Relaxed structures from a DFT study of the reaction SiI3OCH3* → SiI2OCH3* + I* on Si-terminated NbSi2(10-12) precovered with 11.7 O per nm²

They can include metastable forms and reference structures, such as a clean host or a free molecule. Learned potentials proposed many of the starting structures, and made any amorphous part.

A slab (Nb27O18Si60), relaxed in rev-vdW-DF2 with the first 45 atoms held:
105
Lattice="14.3393 0 0 -4.658 10.7008 0 0 0 27.5" pbc="T T F"
Si 10.837 1.617 6
Si 6.56 2.243 6.037
Si -0.275 5.184 6
Si 9.787 5.81 6.037
Si 2.952 8.751 6
Si -1.325 9.377 6.037
Si 13.782 0.504 6.487
Si 2.67 4.071 6.487
Si 5.897 7.638 6.487
Nb 8.364 0.541 6.881
Si 4.105 1.081 6.863
Nb 11.592 4.108 6.881
Si 7.332 4.648 6.863
Nb 0.479 7.674 6.881
Si 10.559 8.215 6.863
Nb 0.284 2.986 7.313
Nb 3.511 6.553 7.313
Nb 6.738 10.12 7.313
Nb 1.702 0.082 7.744
Nb 4.929 3.648 7.744
Nb 8.156 7.215 7.744
Si 9.119 3.031 7.763
Si -1.993 6.598 7.763
Si 1.234 10.165 7.763
Si 12.238 1.901 8.138
Si 1.126 5.468 8.138
Si 4.353 9.035 8.138
Si 6.803 2.023 8.588
Si 2.526 2.649 8.626
Si 10.03 5.59 8.588
Si 5.753 6.216 8.626
Si -1.082 9.157 8.588
Si 8.981 9.783 8.626
Si 9.748 0.911 9.076
Si -1.364 4.478 9.076
Si 1.863 8.045 9.076
Nb 4.331 0.947 9.47
Si 0.071 1.487 9.451
Nb 7.558 4.514 9.47
Si 3.298 5.054 9.451
Nb 10.785 8.081 9.47
Si 6.525 8.621 9.451
Nb 10.589 3.393 9.901
Nb -0.523 6.96 9.901
Nb 2.704 10.526 9.901
Si 5.042 3.432 10.302
Nb 0.863 4.029 10.322
Si 8.29 7.002 10.312
Nb 4.099 7.633 10.338
Si -2.837 10.555 10.308
Nb 11.977 0.48 10.355
Si 8.275 2.293 10.707
Si 11.496 5.863 10.708
Si 0.367 9.434 10.708
Si 1.71 6.543 11.235
Si 2.75 2.455 11.289
Si 5.975 6.033 11.266
Si 9.221 9.597 11.258
Si 12.83 3.006 11.38
Si 4.91 10.12 11.376
Si 5.768 1.246 11.537
Si 9.007 4.822 11.545
Si -2.145 8.421 11.565
Si -0.679 5.516 12.015
Nb 6.783 8.414 12.037
Nb 0.336 1.273 12.054
Si 10.413 2.072 12.101
Nb 3.54 4.848 12.054
Si 2.392 9.18 12.173
Nb 6.601 3.743 12.328
Nb 3.366 0.163 12.352
Nb 9.867 7.306 12.365
Nb 7.958 1.003 12.964
Nb 11.2 4.607 12.978
Nb 0.007 8.061 12.957
O 1.627 0.104 13.518
O 4.877 3.74 13.5
O 8.09 7.336 13.502
Si 3.934 2.402 13.765
Si 7.201 5.962 13.757
O 3.575 6.427 13.777
Si 1.86 6.495 13.846
Si -3.936 9.445 13.827
O 6.802 9.993 13.832
Si 12.865 0.24 13.915
O 0.382 2.898 13.876
Si 4.987 7.352 13.888
Si 5.127 9.97 13.932
Si 5.514 0.56 13.956
O 7.679 2.834 13.982
Si 13.047 2.864 13.958
Si 1.772 3.869 13.97
Si 8.748 4.131 13.965
O -0.149 9.921 13.974
O 10.821 6.386 14.075
O 9.123 0.6 14.568
O 12.366 4.194 14.577
O -1.08 7.502 14.593
O 12.521 1.573 14.837
O 2.765 2.83 14.842
O 5.972 6.335 14.786
Si -2.661 7.616 14.809
O 4.623 8.673 14.821
O 9.178 9.928 14.816
O 1.432 5.228 14.858
